First-principles data

At the LDA level, Te2P2S [R-3m] shows a B0 of 46 GPa.
According to HSEsol, PtPd2Li [P4/mmm] has a B0 of 164 GPa.
At the PBEsol level, Nb3Si5As [C2] shows a B0 of 181 GPa.
According to HSE06, Rh4SiP [R-3m] has a B0 of 247 GPa.
At the PBEsol level, HgRbCsGeSe4 [I222] shows a B0 of 21 GPa.
At the SevenNet-0 (machine-learned potential) level, KPS [P21/m] shows a B0 of 17 GPa.
At the MACE-MPA-0 (machine-learned potential) level, TaTiRh4Al6 [I4/mmm] shows a B0 of 182 GPa.
According to PBEsol, GaAl2InAs2Sb2 [Pm] has a B0 of 57 GPa.
According to HSE06, NaInSnF6 [P312] has a B0 of 21 GPa.
At the MACE-MPA-0 (machine-learned potential) level, GaNiBa [P63/mmc] shows a B0 of 38 GPa.
At the PBEsol level, AlRh7 [Fm-3m] shows a B0 of 274 GPa.
According to SevenNet-0 (machine-learned potential), Sn2NbTiAs2 [P4mm] has a B0 of 112 GPa.
According to Stillinger-Weber (force field), Zn4HgTe5 [Imm2] has a B0 of 50 GPa.
According to PBEsol, AlIrTa [P-62m] has a B0 of 235 GPa.
At the SevenNet-0 (machine-learned potential) level, Mo2AsP [Imm2] shows a B0 of 165 GPa.
According to PBEsol, Ga2Al2Sb3P [Cmm2] has a B0 of 59 GPa.
At the r2SCAN level, Mg2SeTe [I-42d] shows a B0 of 44 GPa.
According to PET-MAD-S 1.6+D3(BJ) (machine-learned potential), GaAl2Sc3N6 [P3m1] has a B0 of 166 GPa.
At the PET-OMAD-S (machine-learned potential) level, NbWSiGe [Pmm2] shows a B0 of 185 GPa.
According to PBEsol, Cu2Be2Ca3As4 [P-3m1] has a B0 of 73 GPa.
According to PBEsol, Sc2Ba2P2N [I4/mmm] has a B0 of 26 GPa.
According to PBEsol, AlGa3P3N [R3m] has a B0 of 98 GPa.
According to B3LYP, Li2ZnSiS2Te2 [C2] has a B0 of 36 GPa.
According to PBEsol, HfTi2Ga [Pmmm] has a B0 of 118 GPa.